Computed values

We ran HSE06 on r²SCAN+rVV10 geometries on polar Pca2₁ HfO2 with cation-site fractions of 3.12% Al and 3.12% Nb (stress-free, Hf30AlNbO64 SQS supercell, one configuration) (remark: not checked against measurements) and found that its calculated electronic band gap (counting any defect levels) is 4.56 eV.
When multilayer WS2 (N = 4, layer sequence AbA CaC AcA CaC) (stacking listed bottom to top, anions in uppercase) is calculated with LDA (remark: not checked against measurements), the calculated electronic band gap is 0.99 eV.
We ran HSE06 on r²SCAN+rVV10 geometries on wurtzite AlN with Zn on 4.17% of the cation sites and Zr on 4.17% of the cation sites (stress-free, one quasi-random Al44Zn2Zr2N48 cell, lowest unconstrained path found for polarization reversal in 48 formula units) and found that its calculated electronic band gap (at the transition state) is 4.44 eV.
When Y-substituted AlN in the layered hexagonal phase, kept flat, with Y at 16.7% cation-site occupancy (epitaxially strained to the (0001) plane of the wurtzite phase at +1% biaxial strain, single Al40Y8N48 SQS) is calculated with r²SCAN+rVV10 (remark: the same calculation in HSE06 missed its lab check), the calculated electronic band gap (counting any defect levels) is 2.51 eV.
We ran HSE06 on r²SCAN+rVV10 geometries on La- and F-doped o-HfO2 (Pca2₁), La on 3.12% of cation sites and F on 1.56% of anion sites (stress-free, Hf31LaO63F SQS supercell, one configuration) (remark: not checked against measurements) and found that its calculated electronic band gap (counting any defect levels) is 6.02 eV.
When wurtzite Zn0.67Mg0.33O with 6.25% uncompensated vacancies on the oxygen sublattice (stress-free, Zn32Mg16O45 SQS supercell, one configuration) is calculated with GGA-PBEsol (remark: the same calculation in HSE06 missed its lab check), the calculated electronic band gap (counting any defect levels) is 2.25 eV.
We ran LDA on perovskite SrTiO3 with 2 Y for Sr and 2 Al for Ti in 8 formula units (one quasi-random cell, stress-free, space group P1) (remark: not checked against measurements) and found that its calculated electronic band gap is 2.18 eV.
We ran LDA on Gd-substituted Al0.75Sc0.25N in the layered hexagonal phase, kept flat, with Gd at 2.08% cation-site occupancy (stress-free, Al35Sc12GdN48 SQS supercell, one configuration) (remark: the same calculation in HSE06 missed its lab check; 4f levels left out) and found that its calculated electronic band gap (counting any defect levels) is 1.69 eV.
We ran HSE06 on r²SCAN+rVV10 geometries on Nd-doped, O-deficient tetragonal Hf0.5Zr0.5O2 (P42/nmc) with Nd on 12.5% of cation sites and compensating vacancies on 3.12% of O sites (stress-free, Hf14Zr14Nd4O62 SQS supercell, one configuration) (remark: not checked against measurements; 4f levels left out) and found that its calculated electronic band gap (counting any defect levels) is 5.58 eV.
We ran HSE06 on r²SCAN+rVV10 geometries on a two-quintuple-layer α-In2Se3 slab with stacking sequence AcBbA-BcCaB and both tetrahedral sides adjoining the van der Waals gap (vertical pressure P_z = 4 GPa, site labels in bottom-up order, uppercase anions) (remark: not checked against measurements; a layer's own planes slip at some shifts, so it may keep its form only by symmetry) and found that its calculated electronic band gap is 1.30 eV.
We ran DD-PBE0 on r²SCAN+rVV10 geometries on perovskite SrTiO3 with 1 Al substituting for Ti and 1 H interstitial per 8 formula units (lowest-energy config. found, stress σ = 0, s.g. P1) (remark: not checked against measurements) and found that its calculated electronic band gap is 3.36 eV.
When rutile TiO2 with 1 Ti replaced by Pb and 2 O by F in a supercell of 8 formula units (stress-free orthorhombic cell (Imm2), most stable ordering examined) is calculated with DD-PBE0 on r²SCAN+rVV10 geometries (remark: not checked against measurements), the calculated electronic band gap is 3.20 eV.
We ran HSE06 on r²SCAN+rVV10 geometries on monoclinic ZrO2 (P21/c) (film constrained in plane to the (111) net of the polar phase, biaxially strained by -1%, in its own energetically favored orientation) (remark: not checked against measurements; the monoclinic phase is strongly distorted) and found that its calculated electronic band gap is 5.82 eV.
When anatase TiO2 with 2 Y for Ti and 1 Mo for Ti in 8 formula units (lowest arrangement found, stress-free, space group P1) is calculated with GGA-PBEsol (remark: not checked against measurements; the anatase cell is partly reconstructed), the calculated electronic band gap is 2.25 eV.
When (Mg, Ge)-codoped w-GaN with Mg on 12.5% and Ge on 12.5% of cation sites (stress-free, Ga36Mg6Ge6N48 SQS supercell, one configuration) is calculated with r²SCAN (remark: the same calculation in HSE06 missed its lab check), the calculated electronic band gap (counting any defect levels) is 1.69 eV.
When monoclinic (P21/c) HfO2 with Si on 6.25% of the cation sites (clamped to the polar phase's (001) plane at +1% biaxial strain, in its own lowest orientation, one quasi-random Hf30Si2O64 cell) is calculated with r²SCAN+rVV10 (remark: not checked against measurements), the calculated electronic band gap (counting any defect levels) is 4.78 eV.
When tetragonal (P42/nmc) ZrO2 with Al on 6.25% of the cation sites and compensating vacancies on 1.56% of the O sites (clamped to the polar phase's (111) plane at -1% biaxial strain, in its own lowest orientation, one quasi-random Zr30Al2O63 cell) is calculated with HSE06 on r²SCAN+rVV10 geometries (remark: not checked against measurements), the calculated electronic band gap (counting any defect levels) is 5.41 eV.
We ran LDA on polar orthorhombic (Pca21) Hf0.5Zr0.5O2 with Cd on 3.12% of the cation sites and compensating vacancies on 1.56% of the O sites (stress-free, Zr16Hf15CdO63 SQS supercell, one configuration) (remark: not checked against measurements) and found that its calculated electronic band gap (counting any defect levels) is 3.15 eV.
We ran LDA on a bilayer of WSSe (S-W-Se from the bottom) in AbA CaC stacking (stacking listed bottom to top, anions in uppercase) (remark: not checked against measurements) and found that its calculated electronic band gap is 1.00 eV.
When wz-GaN with Sc on 41.7% of all cation sites, ordered into alternate cation layers along c (relaxed lattice, Ga28Sc20N48 simulation cell) is calculated with HSE (remark: this method missed its lab check), the calculated electronic band gap (counting any defect levels) is 3.52 eV.
When a parallel bilayer of PtS2 on H-MoTe2 in AbA CaB stacking (stacking listed bottom to top, anions in uppercase, layers strained to a common in-plane lattice constant) is calculated with rev-vdW-DF2 (remark: not checked against measurements), the calculated electronic band gap is 0.56 eV.
We ran HSE06 on r²SCAN+rVV10 geometries on Pca2_1 Hf0.5Zr0.5O2:(La,Sc) with 3.12% La and 3.12% Sc on the cation sublattice and 1.56% charge-compensating V_O on the O sublattice (stress-free, Hf15Zr15LaScO63 SQS supercell, one configuration) (remark: not checked against measurements) and found that its calculated electronic band gap (counting any defect levels) is 4.93 eV.
We ran r²SCAN+rVV10 on wurtzite AlN with Be on 25% of the cation sites and Ti on 25% of the cation sites (stress-free, one quasi-random Al24Be12Ti12N48 cell) (remark: the same calculation in HSE06 missed its lab check) and found that its calculated electronic band gap (counting any defect levels) is 2.03 eV.
We ran HSE06 on r²SCAN+rVV10 geometries on non-polar orthorhombic (Pbcn) HfO2 with uncompensated vacancies on 1.56% of the O sites (coherent with the polar phase's (001) plane at -2% biaxial strain, in its own energetically preferred orientation, Hf32O63 simulation cell) (remark: not checked against measurements) and found that its calculated electronic band gap (counting any defect levels) is 2.90 eV.
When monoclinic P21/c Hf0.5Zr0.5O2 with 6.25% cation-site La doping and 1.56% of O sites vacant for charge compensation (in-plane cell vectors of the polar phase's (001) plane scaled by +2% biaxial strain, own orientation of lowest energy, one special quasi-random Hf15Zr15La2O63 cell) is calculated with GGA-PBEsol (remark: not checked against measurements), the calculated electronic band gap (counting any defect levels) is 3.46 eV.
When the anatase polymorph of TiO2 with 1 O-site vacancy and substitution of 1 Ti by Pb per 16 formula units (lowest in energy of the configurations tested, no applied stress, space group Pm) is calculated with LDA (remark: not checked against measurements), the calculated electronic band gap is 1.88 eV.
We ran HSE06 on r²SCAN+rVV10 geometries on layered hexagonal (held flat) GaN with La on 16.7% of the cation sites (clamped to the wurtzite phase's (0001) plane at +1% biaxial strain, one quasi-random Ga40La8N48 cell) (remark: this method missed its lab check) and found that its calculated electronic band gap (counting any defect levels) is 2.23 eV.
We ran GGA-PBEsol on monoclinic (P21/c) Hf0.5Zr0.5O2 with Al on 12.5% and Si on 6.25% of cation sites and compensating vacancies on 3.12% of O sites (stress-free, Hf13Zr13Al4Si2O62 SQS supercell, one configuration) (remark: not checked against measurements) and found that its calculated electronic band gap (counting any defect levels) is 3.76 eV.
When a rutile-type TiO2–HfO2 superlattice with (100) interfaces (1 + 3 cation layers per period, relaxed at zero stress, P2) is calculated with HSE06 on r²SCAN+rVV10 geometries (remark: not checked against measurements), the calculated electronic band gap is 4.59 eV.
When a rutile-type TiO2–SnO2 superlattice with (001) interfaces (3 and 3 cation planes in turn, stress-free, space group Amm2) is calculated with DD-PBE0 on r²SCAN+rVV10 geometries (remark: not checked against measurements), the calculated electronic band gap is 3.63 eV.
When P42/nmc tetragonal Hf0.5Zr0.5O2 containing 37.5% titanium on the metal sites (stress-free, Ti12Hf10Zr10O64 SQS supercell, one configuration) is calculated with GGA-PBEsol (remark: not checked against measurements; the tetragonal cell is distorted, and is tetragonal only on average), the calculated electronic band gap (counting any defect levels) is 2.90 eV.
When B1-phase GaN with Ca occupying 25% and Hf occupying 25% of cation sites (stress-free, Ga24Ca12Hf12N48 SQS supercell, one configuration) is calculated with GGA-PBEsol (remark: the same calculation in HSE06 missed its lab check), the calculated electronic band gap (counting any defect levels) is 1.75 eV.